crystal & case & functional & remark & shortest Br(adsorbate)-Zr(surface) bond length [angstrom] & shortest Si(adsorbate)-O(surface) bond length [angstrom] & min. d(H···Br), H-bond with surface O-H as the donor [angstrom] & largest change in Br-Si bond length on adsorption [angstrom] \\
\hline
SiBr$_4$ adsorbed on hydroxylated m-ZrO$_2$(-111), 4.5 bridging OH nm⁻² & undissociated, 0.75 molecules/nm² & r2SCAN+rVV10 & partly dissociated, with a bond stretched by over 18%; a bond of the surface opens & 2.85 & 1.73 & 2.14 & 0.454 \\